Computed values

Calculations on Pd5Au4Sn (Cmmm) (pair: Au Pd) with PET-MAD, in a cluster expansion on structures that the potential relaxed and DFT didn't (remark: or higher) yield a temperature of full disorder by a learned potential's cluster expansion of 4000 K.